First-principles data

[r²SCAN] Ca1 Ni1 Si2 Zn1 in I-4m2, no. 119: electrical resistivity of a square nanowire 8 nm wide at 300 K (r2SCAN) = 25.7 μΩ cm
[r²SCAN+rVV10] Cs1 Ge1 I3 in R3m, no. 160: calculated Kane energy at the minimum direct band gap = 3.33 eV
[r²SCAN+rVV10] K3Au3As2 in R-3m (remark: without LO-TO splitting): ω_max(Γ) = 227 cm^-1
[r²SCAN+rVV10] KPbHS2 in Cm: cell volume per atom = 24.2 Å³/atom
[r²SCAN+rVV10] Cs1 F6 Hf1 Na1 in Pnma, no. 62: E_f = -3.71 eV/atom
[r²SCAN+rVV10] Cl4 K1 Sc1 in Cmcm, no. 63: D_calc = 2.26 g/cc, decomposition energy (negative if stable) = 39 meV per atom, E_coh per atom = 4.16 eV/atom
[r²SCAN+rVV10] Ac4 Bi1 O4 Sb3 in Pmm2, no. 25: cell volume per atom = 26.3 Å³/atom
[r²SCAN] Na13Li7As in P4/mmm: D_calc = 1.11 g/cc, E_coh per atom = 1.43 eV/atom, electronic DOS g(E_F) = 0.393 per eV per atom
[linear response in PBEsol] In3Pb in R-3m: total EPC strength = 1.23
[r²SCAN+rVV10] CsCu3S2 in P-3m1: maximum n⁷p²/(ρv) for Brillouin scattering = 2612.2 10⁻⁹ m² s/kg, mean refractive index change per unit pressure = 62.31 10⁻³ per GPa, max. stress optical coefficient (SOC) = 60.5 per TPa, largest longitudinal-mode acousto-optic figure of merit = 198.77 10⁻¹⁵ s³/kg
[r²SCAN+rVV10] Au2 Ga5 Sb1 in P-3m1, no. 164: cell volume per atom = 21.6 Å³/atom
[r²SCAN+D4] Bi2 Li3 S4 Se2 Y1 in P-3m1, no. 164: E_f = -1.27 eV/atom
[r²SCAN] Li2 P1 Pt1 in R3m, no. 160: total solar absorptance of a smooth, flat surface = 47 %, plasmonic quality factor −ε_1/ε_2 at 633 nm = 0.79, R(633 nm) = 56 %, visible light transmittance of a film 10 nm thick = 59 %, reflectivity difference ΔR between polarisations at λ = 633 nm = 50 points, ratio of the second-largest to the largest principal plasma energy = 1
[r²SCAN+rVV10, averaged at 300 K] Br2 C1 Lu2 in R-3m, no. 166: direction-averaged hole mass = 1.56 m₀
[r²SCAN, of the electrons alone, at long wavelengths] Bi3 La1 S6 in P21/m, no. 11: birefringence Δn = 0.216, index of refraction (n) = 3.092
[r²SCAN] Zr2N2Se in P63/mmc: cell volume per atom = 15.3 Å³/atom